Simulation summary

Within PET-OMat-S (machine-learned potential), AgNiAu3Sn in #160 (remark: doubtful: the cell and its end members may not have kept one structure) is found to have an E_mix (ref. AgNi4Sn and AgAu4Sn, both F-43m) of 15.69 meV/atom.
Within r²SCAN, AgNi3AuSn in R3m (remark: doubtful: the cell and its end members may not have kept one structure) is found to have an E_mix (ref. AgNi4Sn and AgAu4Sn, both F-43m) of 43.69 meV/atom.